Simulation summary

palladium indium arsenide (Pd5InAs) [P4/mmm]; r2SCAN with spin–orbit coupling (remark: The undoped crystal's own electrons and holes change the coefficient by 10 μV/K or more up to 10²⁰ per cm³ at 300 K, up to 10²¹ at 600 K and up to 10²¹ at 900 K, and the second set's often at heavier doping and lower temperature too. Those values, of which some even have their sign reversed, hang on the overlap, and on giving electrons and holes the same relaxation time. r2SCAN can close a real gap); undoped Seebeck coefficient (a, 300 K) -2 μV/K; undoped Seebeck coefficient (a, 600 K) -1 μV/K; undoped Seebeck coefficient (a, 900 K) 0 μV/K; undoped Seebeck coefficient (c, 300 K) -2 μV/K; undoped Seebeck coefficient (c, 600 K) -1 μV/K; undoped Seebeck coefficient (c, 900 K) 0 μV/K
barium strontium telluride (Ba2SrTe3) [P-3m1]; r2SCAN with spin–orbit coupling; undoped Seebeck coefficient (900 K) -338 μV/K
mercury cadmium sulfide (HgCd3S4) [P-43m]; r2SCAN with spin–orbit coupling (remark: The undoped crystal's own electrons and holes change the coefficient by 10 μV/K or more up to 10¹⁸ per cm³ at 900 K, and the second set's often at heavier doping and lower temperature too. Those values hang on the gap, and on giving electrons and holes the same relaxation time. r2SCAN usually makes a gap too narrow. HSE06 gives these bands a gap of 1.65 eV); undoped Seebeck coefficient (600 K) -614 μV/K; undoped Seebeck coefficient (900 K) -381 μV/K
barium silver bismuth selenide (BaAgBiSe3) [P2_1/m]; r2SCAN with spin–orbit coupling (remark: The undoped crystal's own electrons and holes change the coefficient by 10 μV/K or more up to 10¹⁸ per cm³ at 600 K and up to 10¹⁹ at 900 K, and the second set's often at heavier doping and lower temperature too. Those values, of which some even have their sign reversed, hang on the gap, and on giving electrons and holes the same relaxation time. r2SCAN usually makes a gap too narrow. HSE06 gives these bands a gap of 1.00 eV); undoped Seebeck coefficient (best conducting, 600 K) -288 μV/K; undoped Seebeck coefficient (best conducting, 900 K) -209 μV/K; undoped Seebeck coefficient (second, 600 K) -551 μV/K; undoped Seebeck coefficient (second, 900 K) -387 μV/K; undoped Seebeck coefficient (third, 600 K) -317 μV/K; undoped Seebeck coefficient (third, 900 K) 16 μV/K
chalcopyrite CuGaS2; r2SCAN with spin–orbit coupling; undoped Seebeck coefficient (a, 900 K) -493 μV/K; undoped Seebeck coefficient (c, 900 K) -483 μV/K
barium selenide (BaSe3) [P-42_1m]; r2SCAN with spin–orbit coupling (remark: The undoped crystal's own electrons and holes change the coefficient by 10 μV/K or more up to 10¹⁸ per cm³ at 900 K, and the second set's often at heavier doping and lower temperature too. Those values hang on the gap, and on giving electrons and holes the same relaxation time. r2SCAN usually makes a gap too narrow. HSE06 gives these bands a gap of 1.85 eV); undoped Seebeck coefficient (900 K) -404 μV/K
LaZnPO [P4/nmm]; HSE06 with spin–orbit coupling; undoped Seebeck coefficient (a, 900 K) -279 μV/K; undoped Seebeck coefficient (c, 900 K) -517 μV/K
Zn2Si2SbAs3 [C2]; HSE06 with spin–orbit coupling; undoped Seebeck coefficient (best conducting, 900 K) -254 μV/K; undoped Seebeck coefficient (second, 900 K) -260 μV/K; undoped Seebeck coefficient (third, 900 K) -74 μV/K